compound; case; method; remark; result
aqueous cleavage of the Si-N bond of SiCl(OH)2-NHSiH3 (a cluster model of nitride with leftover Cl) by HF with HCl; 3 further explicit waters, etchant at 1 mol/L, its parts already together, associative path; ωB97M-V/SMD//B3LYP-D4; this method missed its lab check; "G(reactant complex) − G(separated reactants) at 25 °C 17.8 kJ/mol; relative Gibbs energy of TS1 (Si-F formation, 25 °C, separated reactants taken as zero) 39.6 kJ/mol; G(adduct intermediate) − G(separated reactants) at 25 °C -26.6 kJ/mol; G_rel(TS2) at 25 °C (Si–N bond rupture, isolated reactants = 0) -4.9 kJ/mol; relative Gibbs energy of the post-reaction complex (25 °C, separated reactants as zero) -67.7 kJ/mol"
Si–C bond oxidation by H2O2 in aqueous solution for the Si(OSiH3)2(OH)-CH3 cluster model of low-k organosilicate glass; 3 further explicit waters, etchant at 1 mol/L, multistep oxidation; r2SCAN-D4/SMD//B3LYP-D4; this method missed its lab check; "G(reactant complex) − G(separated reactants) at 25 °C 21.1 kJ/mol; G(adduct intermediate) − G(separated reactants) at 25 °C 92.0 kJ/mol; relative free energy of the second TS (reference: separated reactants), C–O bond forming as the Si–C and O–O bonds break, with transfer of H, 25 °C 123.7 kJ/mol; relative Gibbs energy of the post-reaction complex (25 °C, separated reactants as zero) -307.5 kJ/mol"